Task: estimate the ωB97X-D3(BJ) result for the transition state of the gas-phase reaction HfCpCl3 + Si(NH2)4 → Hf(NH2)CpCl2 + SiCl(NH2)3 (singlet path; second reactant: a molecular model of an amino group; surface modeled: silicon nitride) (remark: another of the model's groups binds in the highest saddle, which may lie too low).
Answer: imaginary frequency ν‡ (absolute value) 73 cm^-1, Hf–N bond length (additional bond between the reactants) 2.33 angstrom, Hf–N Mayer BO (additional inter-reactant bond) 0.52 and Hirshfeld partial charge summed over the first reactant's atoms -0.33 e

Task: estimate the HSE06 on r2SCAN geometries result for a Zn atom (bonded to 4 O; 3.94 Å from the defect) at an O vacancy holding one H (charge -1; as H on metal; the missing O was bonded to 3 Ga; nearest metals In at 1.6 Å, Zn at 1.7 Å, In at 2.6 Å, Ga at 2.7 Å and Zn at 3.9 Å) in a-InGaZnO (In:Ga:Zn = 1:2:1) (remark: such values missed their lab check; a learned potential made the glass; metals trap two of the electrons, and in HSE06 such forms are almost never as stable as charge +1; the sign means little, as η is near 1).
Answer: C_Q(⁶⁷Zn) -24.4 MHz

Task: estimate the r2SCAN+rVV10 result for polar orthorhombic (Pca21) ZrO2 with La on 6.25% of the cation sites and F on 3.12% of the anion sites (stress-free, one quasi-random Zr30La2O62F2 cell) (remark: not checked against measurements).
Answer: average high-frequency dielectric constant ε∞ 4.95

Q: What does CCSD(T)//ωB97X-D3(BJ) give for Cl⁻ formation from gaseous LaCl3(NH3) by electron-induced ion-pair dissociation, leaving LaCl2(NH3)⁺ (remark: not checked against measurements)?
A: The thermodynamic energy threshold E_thr at 0 K is 7.21 eV.

Task: estimate the PBE0-D3(BJ)//ωB97X-D3(BJ) result for the gas-phase dissociative ionization e⁻ + GaMe(OMe) → Ga(OMe)⁺ + CH3 + 2 e⁻ (remark: not checked against measurements).
Answer: thermodynamic energy threshold E_thr at 0 K 9.79 eV

Q: What does scalar-relativistic r2SCAN give for an isolated He⁰–Y⁰ atom pair (minimum-energy electronic state among those found)?
A: The E_HOMO at R = 2.2 Å is -3.18 eV, the E_HOMO at R = 2.4 Å is -3.17 eV, the E_HOMO at R = 2.6 Å is -3.17 eV, the E_HOMO at R = 2.8 Å is -3.16 eV, the E_HOMO at R = 3 Å is -3.17 eV and the E_HOMO at R = 3.25 Å is -3.17 eV.

Q: What does r2SCAN+rVV10 give for the etch step (*Ge)2SiCl2 + HCl(g) → (*Ge)SiCl3 + *GeH (HCl breaking the Si-Ge back bond; once the site has reacted with 1 HCl) on Si0.5Ge0.5(100)-(2×1), with one Cl on each dimer atom (at the Si that starts bonded to Cl at 2.05, Cl at 2.07, Ge at 2.40 and Ge at 2.41 Å, whose 2.41 Å bond breaks, 1.22 nm² cell) (remark: not checked against measurements; includes the strain of a crowded layer; one random arrangement of the alloy; other bonds change too)?
A: The product energy relative to the separated reactants is 0.48 eV.

Task: estimate the rev-vdW-DF2 result for the sublimation 1/2 Al2(C5H10N)2H4(s) → AlC5H12N(g) (C5H10N has SMILES C1CC[N-]CC1) (molecular crystal, space group P21/c, 2 formula units per primitive cell) (remark: this method missed its lab check on differences between like compounds; probably too high, as the crystal has no thermal expansion or disorder; a very soft mode may overstate the entropy and pressure).
Answer: entropy of sublimation at 298 K and 1 bar 206 J/(mol K)